Simulation summary

Bi2MgS4 (C2/m) / r2SCAN / electron effective mass for density of states calculations: 0.80 m₀ / effective density of states in the conduction band at 300 K: 1.8e+19 cm^-3 / energy offset of the second conduction band from the first: 0.04 eV / effective mass (holes): 1.7 m₀ / density of states effective mass of holes: 2.3 m₀ / VB effective density of states at 300 K: 8.8e+19 cm^-3